Computed values

According to HSE06 ΔSCF on r2SCAN geometries, the Liᵢ–Ga_Ge complex in Ge-I (at the measured lattice, charge 0, atom: Li with 1 Ga at 2.49 Å and 9 Ge at 2.56 to 2.89 Å, part of the defect) (remark: such values missed their lab check, which had only other elements; one k-point can split like atoms by about 0.3 eV) has a Li 1s core-level binding energy shift relative to interstitial Li in charge state +1 of -0.37 eV.